tetragonal WTi₂ (I4/mmm), +3% biaxial strain parallel to (001), zero out-of-plane strain | SevenNet-0 (machine-learned potential) | lowest optical phonon at the zone centre (negative if imaginary) 80.01 cm⁻¹
tetragonal Y₂La₃Mg (P4/mmm) | PBEsol+SOC | calculated band gap 0.00 eV
tetragonal W₃Ta₂Ti (P4/mmm) | DFT (PBEsol) | elastic constant C33 337.9 GPa | elastic constant C44 58.79 GPa | Poisson's ratio (Hill average) 0.370 | longitudinal speed of sound in a polycrystal 4.487 km/s | transverse speed of sound in a polycrystal 2.040 km/s | elastic Debye temperature 270.6 K
orthorhombic Ni₅Ti (Cmmm) | HISS | calculated band gap 0.00 eV
cubic BiIrTi₆ (Pm-3), +1.5% (001) biaxial strain | r2SCAN-L | calculated band gap 0.00 eV
ZrSi2 (Cmcm) | HSE12s | calculated band gap 0.00 eV; vs measured: band gap 0 eV (metallic, no gap)
hexagonal BiK₃ (P6₃/mmc) | PET-OMAD-S (machine-learned potential) | bulk modulus 11 GPa
tetragonal Mn₂P (P4/nmm) | HSE06 hybrid DFT (remark: not the ground state) | density of states within about 0.2 eV of the Fermi level 0.221 states/eV per atom | spin polarisation near the Fermi level -18.72 % | largest spin moment on one atom 4.402 μB; vs measured: Mn2P (hexagonal, P-62m): ordered moment 0.02 μB (for Mn, 4.2 K, Mn I site)
rhombohedral Pd₃B₂ (R-3c) | DFT-LDA | density of states within about 0.2 eV of the Fermi level 0.169 states/eV per atom
tetragonal Pd₂PtMg (P4/mmm), +1% (001) biaxial strain | HSE12s | calculated band gap 0.00 eV
ZrTiMnPd (P4mm) | SevenNet-l3i5 (machine-learned potential) | volume 16.4 Å³/atom
MgHfZn2 (Fm-3m) | HSE06 hybrid DFT | lowest optical phonon at the zone centre (negative if imaginary) 144.1 cm⁻¹
tetragonal CuNiRu (I4mm) | rev-vdW-DF2 | volume 12.1 Å³/atom
rhombohedral ordered Ga₀.₈Al₀.₂N (R3m) | GFN1-xTB (tight binding) | elastic constant C44 47.90 GPa | Poisson's ratio (Hill average) 0.267 | Vickers hardness (empirical estimate) 8.128 GPa | longitudinal speed of sound in a polycrystal 5.894 km/s | transverse speed of sound in a polycrystal 3.323 km/s | elastic Debye temperature 470.4 K
monoclinic Tl₂RbKO₂ (Cm) | WC | calculated band gap 1.16 eV
tetragonal CuPtPd₂ (P4/mmm) | r2SCAN meta-GGA | lowest optical phonon at the zone centre (negative if imaginary) 94.14 cm⁻¹